Crystal & Functional & Remark & ΔE of reaction with adsorbates at infinite separation [eV] \\
\hline
F-transfer step from adsorbed CF₄ to the Ir(100) surface, CF₄* → CF₃* + F* & rev-vdW-DF2 & not checked against measurements & -0.42 \\
the reaction CCHCCC* → CCHCC* + C* on Al/Ru-terminated RuAl(110) & optB88-vdW//rev-vdW-DF2 & not checked against measurements & -0.43 \\